Calculated properties

Crystal, Symmetry, System, Theory, Remark, Result
In3Ga3NP4As, "P1, no. 1", +0.75% (010) biaxial strain, DFT (PBEsol), -, ΔE vs. the undeformed cell 1.092 meV/atom; average in-plane stress (tensile positive) 1.095 GPa
SrPt4Sn, "F-43m, no. 216", -, PET-OMAD-S (machine-learned potential), -, average volume per atom 19 Å^3/atom
NaBaAgGeS4, I-4, on the lattice of NaBaAgSnS4, PET-OMat-S (machine-learned potential), -, C11 32.24 GPa; C12 39.03 GPa; C13 21.31 GPa; C33 37.01 GPa; C44 14.43 GPa
ZnAuSb, "P6_3mc, no. 186", -, HSE03, -, computed energy band gap 0.0 eV
BaO6, "C2/c, no. 15", shear strain of +3.6% between the [001] and [010] directions, r2SCAN meta-GGA, -, average distance from each atom to its closest neighbor 1.515 angstrom; distance from barium to the closest atom in its first coordination shell 2.732 angstrom; longest Ba–X distance (X = first-shell neighbor) 2.989 angstrom
LuBiO4, "P2_1/c, no. 14", -, PET-MAD-S 1.6 (machine-learned potential), -, average volume per atom 13 Å^3/atom
CaGdSeS, "P4mm, no. 99", -, HISS, not the ground state, computed energy band gap 0.0 eV
Ti4NiRh, "P4/mmm, no. 123", -, r2SCAN meta-GGA, -, unit-cell edge length a 3.029 angstrom; lattice parameter c 9.728 angstrom; crystal density 6.569 g/cm^3; average distance from each atom to its closest neighbor 2.645 angstrom; distance from rhodium to the closest atom in its first coordination shell 2.673 angstrom; longest Rh–X distance (X = first-shell neighbor) 2.673 angstrom
PbSiGe2, Pmm2, +0.75% biaxial strain in the (001) plane, HSE06 hybrid DFT, -, ΔE vs. the undeformed cell 0.974 meV/atom; average in-plane stress (tensile positive) 0.799 GPa
CrCoFe6, "I4/mmm, no. 139", -, r2SCAN meta-GGA, doubtful, formation enthalpy 0.0 eV atom⁻¹
Cs2AuBi, "Cmcm, no. 63", +1.5% (100) biaxial strain, GLLB-SC, -, computed direct band gap 1.983 eV
C3H5AuClN, "P2_1/m, no. 11", -, rVV10, -, wavenumber of the lowest-lying optical phonon at the Brillouin zone centre (negative if imaginary) 32.04 cm^-1
TaSn2Pt2Se10, "P-3m1, no. 164", uniaxial strain ∥ [1-100]: +1.6%, r²SCAN+D3(BJ), -, DOS within ~0.4 eV of E_F 0.204 states/eV per atom; ΔE vs. the undeformed cell 2.184 meV/atom; stress along the uniaxial loading direction (positive for tension) 1.820 GPa
YFeCd5, "P4/mmm, no. 123", +0.8% (110) biaxial strain, MACE-MPA-0 (machine-learned potential), not the ground state, ΔE vs. the undeformed cell 0.733 meV/atom; average in-plane stress (tensile positive) 0.640 GPa
ordered PdSi2.5Ge0.5P2, "P1, no. 1", uniaxial strain ∥ [010]: -4.5%, HSE06 hybrid DFT, -, computed direct band gap 1.336 eV; ΔE vs. the undeformed cell 21.52 meV/atom; stress along the uniaxial loading direction (positive for tension) -8.780 GPa
orthorhombic GeS, Pnma, +1.8% shear strain between [010] and [001], PBE0-1/3, doubtful, k at 589 nm 0.000